* clean TiN(100), reaction MoO2Cl2 → MoO2Cl* + Cl* at a full inhibitor layer of butanoic acid (bound by nPrCOOH → C4H7O2* + ½ H2; 5.6 per nm²), A = 1.78 nm², P = 10 Pa: transition-state theory on optB88-vdW//r²SCAN+rVV10 (remark: not checked against measurements; from a constrained structure, not a true saddle; its electronic state is in doubt; with estimated vibrations) log10 of the reactive uptake coefficient at 400 °C -24.8
* amorphous SiO2 with 4.1×10¹⁴ OH/cm², reaction O-H* + Cu(dmap)2 → O-Cu(dmap)* + Hdmap (Cu(dmap)2 = bis(1-dimethylamino-2-propoxo)copper), A = 1.45 nm², P = 10 Pa: transition-state theory on ωB97M-V//r²SCAN+rVV10 (remark: r2SCAN+rVV10 missed its lab check on sticking probabilities; no saddle was found; one patch of a glass that a learned potential made; the slab has a lower form) log10 of the reactive uptake coefficient at 250 °C 0.0
* silicon (100)-(2×1) surface in which every dimer carries one NH2 group and one hydrogen atom (NH2 always on the same side of the row), reaction N-H* + MoOCl4 → N-MoOCl3* + HCl, A = 1.18 nm², P = 10 Pa: transition-state theory on optB88-vdW//r²SCAN+rVV10 (remark: r2SCAN+rVV10 missed its lab check on sticking probabilities; the path was followed in a higher electronic state) log10 of the reactive uptake coefficient at 250 °C 0.0
* amorphous HfO2 with 6.7×10¹⁴ OH/cm², reaction O-[C4H12NSi]* + HfCp(OMe)3 → O-Hf(C5H5)(OMe)2* + [C4H12NSi]OMe (HfCp(OMe)3 = (cyclopentadienyl)trimethoxohafnium) at a full inhibitor layer of bis(dimethylamino)dimethylsilane (bound by SiMe2(NMe2)2 + H* → SiC4H12N* + C2H7N; 1.7 per nm²), A = 1.19 nm², P = 10 Pa: transition-state theory on optB88-vdW//r²SCAN+rVV10 (remark: not checked against measurements; a higher saddle may lie on the way; no saddle was found; one patch of a glass that a learned potential made; the products lie above the transition state; with estimated vibrations) log10 of the reactive uptake coefficient at 250 °C -8.7